First-principles data

KCO2H [Cmcm] / PBEsol / B0: 22 GPa
orthorhombic CdMgH4F8 [F222] / SevenNet-0+D3(BJ) (machine-learned potential) / B0: 70 GPa
tetragonal Cu4ZrMg2Ge [P4/mmm] / MACE-MPA-0 (machine-learned potential) / B0: 90 GPa
W2Ru5Ni [Amm2] / MACE-MPA-0 (machine-learned potential) / B0: 338 GPa
Ti2InGe [P4/mmm] / r2SCAN / B0: 115 GPa
monoclinic AuCuCo6 [P2/m] / EAM (force field) / B0: 162 GPa
monoclinic CdLi2SiS2Se2 [Cc] / SevenNet-l3i5 (machine-learned potential) / B0: 36 GPa
tetragonal Rh2Cr [I4/mmm] / HSE06 / B0: 289 GPa
CrCl2 [Cmc21] / SevenNet-0+D3(BJ) (machine-learned potential) (remark: not the ground state) / B0: 15 GPa
LiZn2AlSe4 [I-4] / PBEsol / B0: 53 GPa
tetragonal Al4InNSb4 [I-4], pressure: 1 GPa / HSE06 / B0: 75 GPa
RuPt4NiSi4 [Amm2] / PET-OMat-S (machine-learned potential) / B0: 190 GPa
rhombohedral MgFr4P2 [R-3m] / PET-MAD-S 1.6 (machine-learned potential) / B0: 15 GPa
orthorhombic Ni4CoFe [Pmmm] / MEAM (force field) / B0: 188 GPa
orthorhombic AlHg2RbTe4 [I222] / PBEsol / B0: 16 GPa
tetragonal RhReHf2 [P4/mmm] / PET-OMat-S (machine-learned potential) / B0: 189 GPa